DFT results

We ran r2SCAN shifted to the HSE06 gap on BaCuMgF₇ (P2₁/c) and found that its zero-frequency electronic refractive index is 1.61, its optical dielectric constant is 2.58, its n at 589 nm is 1.64, its Δn (long-wavelength limit) is 0.019, its double refraction for 589 nm light is 0.023 and its Vd is 23.
We ran r2SCAN meta-GGA on La₂Rh₃CuAl₄ (P4̄m2) and found that its reflectance (λ = 450 nm) is 58 %, its reflectance (λ = 550 nm) is 55 %, its reflectance (λ = 633 nm) is 55 % and its reflectance (λ = 650 nm) is 57 %.